Crystal, Symmetry, Theory, Energy to give off solid S by the RPA [eV per S atom]
CsPt2S3, R-3m, the RPA on a reaction (on r2SCAN's orbitals), 0.95